Simulation summary

1. Cd3ZnSe4 [P-43m], In on Cd's site, in the growth that favours it most: r2SCAN+rVV10 with HSE06 band edges formation energy with Fermi level in mid gap -0.40 eV
2. BaSrTa2O7 [Immm, No. 71], neutral Ta vacancy, Ta-rich: r2SCAN unrelaxed formation energy 20.15 eV, change of net moment 1 μB
3. CuMg2AlSe4 [I-42m, No. 121], Si-on-Al substitution: HSE06 (remark: further charges may be stable) transition level above valence band (+1/-1) 2.27 eV, transition level below conduction band (+1/-1) 0.44 eV
4. AgIn0.1Ga0.9Te2 [I-42d, No. 122], random solid solution: r2SCAN+rVV10 energy of formation -0.30 eV/atom
5. In4As3P [Pmm2, No. 25], Sn-on-In substitution, 1a site (0, 0, 0), most favorable growth conditions for the defect: r2SCAN+rVV10 with HSE06 band edges formation energy with Fermi level at valence band top (charge +1) -0.56 eV, formation energy with Fermi level at valence band top (charge 0) 0.07 eV
6. Cu6Zn3As4S12 [R3, No. 146], H interstitial: HSE06 transition level above valence band (+1/-1) 0.69 eV, transition level below conduction band (+1/-1) 0.94 eV
7. Ga2SiS [I-42d, No. 122], S interstitial, under the most favorable growth conditions for the defect: r2SCAN with HSE06 band edges (remark: further charges may be stable) formation energy with Fermi level in mid gap 2.43 eV
8. BaGeO3 [P212121], As on Ge's site, in the growth that favours it most: r2SCAN with HSE06 band edges formation energy with Fermi level in mid gap 0.34 eV
9. AlSb0.745P0.255 [F-43m, No. 216], random solid solution: HSE06 computed band gap 1.64 eV
10. YRu2Ge2 [I4/mmm], (103) surface, ending in Ru over Ge: r2SCAN surface energy 1.53 J/m2
11. rock-salt magnesium selenide, (311) surface, half a plane of Se termination above Mg, from the bulk band edges: r2SCAN ionization energy 6.07 eV
12. calcium monophosphide [P-62m, No. 189], Si-on-P substitution, on the 2e position, fractional coordinates 0, 0, 0.3: HSE06 transition level above valence band (+1/0) 0.13 eV, transition level below conduction band (+1/0) 0.87 eV, transition level above valence band (0/-1) 0.57 eV, transition level below conduction band (0/-1) 0.43 eV